Computed values

Formula & Space group & Case & Method & Remark & Result \\
\hline
Ca2Cu2Ga & C2/c & (010) surface, 5.6 Å film & r²SCAN & - & mean distance to the closest neighbouring atom 2.604 Å; geometric slab thickness excluding atomic radii 4.647 Å; shortest interatomic distance 2.362 Å \\
In4SnO8 & C2/m & neutral O vacancy (next to 4 In), 26-atom cell & SCAN+rVV10 & - & theoretical maximum gap around the Fermi energy 1.340 eV; theoretical HOMO-LUMO energy gap ΔEHL 1.340 eV \\
V5Ga2Si & I4/mcm & - & HSE & - & E_f -0.37 eV/atom \\
CsKMg2Sb2 & No. 99 & neutral Cs-on-K antisite, 24-atom supercell, elemental reference states & MS-B86bl & doubtful: it includes the strain energy of another functional's geometry & formation energy E_f 0.08 eV \\
PuOF & No. 129 & - & LDA+U & - & largest single-site spin moment (m_max) 4.344 μ_B \\
BaZn2AsSb & No. 129 & - & PET-OMAD-S (machine-learned potential) & - & modulus of rigidity (Hill average) 20.98 GPa; polycrystalline Young's modulus (Hill) 55.76 GPa; elastic stiffness c11 76.16 GPa; elastic stiffness c12 55.51 GPa; elastic stiffness c13 34.16 GPa; elastic stiffness c33 90.10 GPa \\
Rh4Pt5Zn (1 1 0) & No. 123 & 5.8 Å thick layer & r²SCAN+SOC & doubtful: it includes the strain energy of another functional's geometry & surface energy per unit area 2.21 J m-2 \\
BSe & R3m & - & r²SCAN+D3(BJ) & - & hole effective mass (harmonic mean over directions) 0.609 mₑ \\